{"compound": "Fe6In7AlO21", "space_group": "P63/m", "method": "r2SCAN+U", "spin-spiral energy gain over the lowest collinear state [meV per magnetic atom]": 4.6, "spin-spiral rotation angle per unit length [° per nm]": 273, "spin-spiral period [Å]": 13, "angle away from parallel or antiparallel alignment for the spiral's nearest rotating spins [degrees]": 62}
{"compound": "trigonal Be1 Ca1 Mn1 P2", "space_group": "No. 156", "method": "DFT (r2SCAN)", "spin-spiral energy gain over the lowest collinear state [meV per magnetic atom]": 18.3, "spin-spiral rotation angle per unit length [° per nm]": 616, "spin-spiral period [Å]": 6, "angle away from parallel or antiparallel alignment for the spiral's nearest rotating spins [degrees]": 60}
{"compound": "TiFe2Ir3", "space_group": "P-3m1", "method": "DFT (r2SCAN)", "spin-spiral energy gain over the lowest collinear state [meV per magnetic atom]": 0.0, "spin-spiral rotation angle per unit length [° per nm]": 0, "angle away from parallel or antiparallel alignment for the spiral's nearest rotating spins [degrees]": 0.00}
{"compound": "tetragonal O4 V3", "space_group": "No. 109", "method": "r2SCAN+U", "spin-spiral energy gain over the lowest collinear state [meV per magnetic atom]": 0.0, "spin-spiral rotation angle per unit length [° per nm]": 0, "angle away from parallel or antiparallel alignment for the spiral's nearest rotating spins [degrees]": 0.00, "proportion of the spin-twist energy penalty cancelled by competing interactions [%]": 0.00}